formula & symmetry & system & theory & distance from the O atom to its nearest neighbour, S (charge 0) [Å] \\
\hline
2H-MoS2 & P63/mmc & interstitial O & DD-RSH-CAM & 1.45 \\